crystal, space group, theory, result
monoclinic ZnNbF6, C2/m, r2SCAN shifted to the HSE06 gap, refractive index in the long-wavelength limit 1.52; high-frequency dielectric constant ε_∞ 2.32; n(589 nm) 1.55; double refraction at long wavelengths 0.012; birefringence at a wavelength of 589 nm 0.014; photon energy at which the direct absorption coefficient reaches 1 μm⁻¹ 2.38 eV
ScWN3, P21/m, r²SCAN, effective mass of electrons 0.79 m_0
rhombohedral GdSiTe3, R-3, r2SCAN+rVV10, avg. Bader vol. (Gd) 19.2 Å3; avg. Bader vol. (Si) 16.1 Å3; avg. Bader vol. (Te) 44.2 Å3
orthorhombic Cs2Li4BiSb, Pmm2, r2SCAN+rVV10, electron occupation of the 5p subshell per cesium atom 6.0; occupied Cs 5p band center relative to the valence band maximum -9.80 eV; electron occupation of the 6s subshell per bismuth atom 1.7; occupied Bi 6s band center relative to the valence band maximum -9.71 eV; electron occupation of the 6p subshell per bismuth atom 4.8; occupied Bi 6p band center relative to the valence band maximum -1.13 eV